ωB97M-V/C-PCM//B3LYP-D4 gives the aqueous cleavage of the Si-O bond of Si(OH)2F-OH by HO2⁻ (keeping its O-O bond) (associative pathway, 3 additional explicit waters, etchant concentration 1 mol/L) (remark: this method missed its lab check; the change with temperature is unreliable) a log₁₀(k_TST/s⁻¹) per bond (80 °C, [etchant] = 1 M) of 4.5.

rev-vdW-DF2//r2SCAN+rVV10 predicts that the reaction H2(g) + Cl* → H* + HCl(g) (exchange with a surface group; the two bonds swap partners) at a surface Si atom on 3C-SiC(001)-2x1, H-covered except at the site (with an H-terminated Si neighbour, 1.52 nm² supercell) (remark: not checked against measurements) has an activation energy from the adsorbed state of 2.04 eV, a transition-state energy relative to the separated reactants of 2.00 eV and an Eb,rev referenced to the adsorbed products of 1.35 eV.